cubic yttrium(III) oxide, complex of Y-site Al and Y-site Al, charge state 0, C1 symmetry by PBEsol at r2SCAN's lattice (remark: the structure may be metastable in r2SCAN) -> ⟨d(Al–O)⟩ (4 neighbors, defect Al with the smaller minimum Al–O distance) 1.868 Å, average Al–O bond length (2 bonds) for the defect Al atom farther from its nearest O 1.869 Å
unsupported (010) nanosheet comprising 6 cationic layers of antipolar Pbca-HfO2, 10.0 × 5.2 × 5.0 Å cell setting, +1.5% equibiaxial strain, adsorbate-free by r2SCAN+rVV10 (remark: not checked against measurements; it may have no barrier to the lower form; only metastable) -> E_surf (mean of both faces, relative to the equally strained crystal) 2.06 J m⁻², total energy referenced to the zero-strain bulk monoclinic phase (space group P21/c) 600.9 meV per cation, energy relative to the most stable structure found for this film 44 meV per cation, vacuum-level difference ΔE_vac between the two sides (absolute value) 0.00 eV
boron-doped amorphous silica (4 B per 15 Si, Si30B8O72 supercell), reaction Si-O + H2 → Si-H + H-O of one molecule with one Si-O bond, at one 1.63 Å bond picked for a low transition state and for a low product, with the attacked Si bonded to 4 O, and the leaving O to 1 B and 1 Si at an angle of 137° to the bond by PBE0-D3(BJ) on r2SCAN+rVV10 geometries (remark: not checked against measurements; the glass is a bond-switching model) -> pre-reaction complex (PRC) formation energy from the free gas molecule and the empty glass host 0.06 eV
non-crystalline Ga-Zn oxide of metal composition Ga:Zn = 1:2, Zn atom (bonded to 4 O; 3.87 Å from the defect) at interstitial H (charge -1; as H on metal; nearest metals Zn at 1.6 Å, Zn at 1.7 Å, Zn at 2.9 Å, Zn at 3.1 Å and Ga at 3.2 Å) by LAK on r2SCAN geometries (remark: such values missed their lab check; a learned potential made the glass; usually not the lowest form at this charge) -> electric quadrupole interaction constant C_Q(⁶⁷Zn) 24.8 MHz